{"compound": "Hg4 S1 Se2 Te1", "space_group": "#115", "method": "Stillinger-Weber (force field)", "volume [Å³ per atom]": 28.6}
{"compound": "Cu1 F1 S1 Sr1", "space_group": "#129", "system": "-3.6% uniaxial strain along [001]", "method": "MS2", "mean electron effective mass [electron masses]": 0.36}
{"compound": "Co4 Fe4 Ga4 Nb1 Ta3", "space_group": "#215", "system": "-3% biaxial strain in the (111) plane", "method": "DFT-PBEsol", "volume [Å³ per atom]": 12.2}
{"compound": "Al1 Gd1 H6", "space_group": "#166", "method": "PBEsol+U+SOC", "largest spin moment on one atom [μB]": 6.820, "largest orbital moment on one atom, in size [μB]": 0.007}
{"compound": "Ag2 Al4 Cu1", "space_group": "#160", "system": "-3% biaxial strain in the (0001) plane, other dimensions held", "method": "DFT-PBEsol", "remark": "doubtful", "density of states within about 0.2 eV of the Fermi level [states/eV per atom]": 0.276}
{"compound": "cubic perovskite SrNbO3", "system": "at 15 GPa", "method": "DFT-PBEsol", "density of states within about 0.2 eV of the Fermi level [states/eV per atom]": 0.213}
{"compound": "Sr2PdCd", "space_group": "P4/mmm", "method": "DFT-r2SCAN", "density [g/cm³]": 5.657, "mean distance to the nearest neighbour [Å]": 3.300, "lattice constant a [Å]": 3.824, "lattice constant c [Å]": 7.910, "mean distance from the Cd site to its 14 nearest neighbours [Å]": 3.635}
{"compound": "Cl5 K2 Mo1 O1", "space_group": "#107", "system": "-3% uniaxial strain along [100]", "method": "DFT-PBEsol", "net magnetic moment [μB per atom]": 0.11}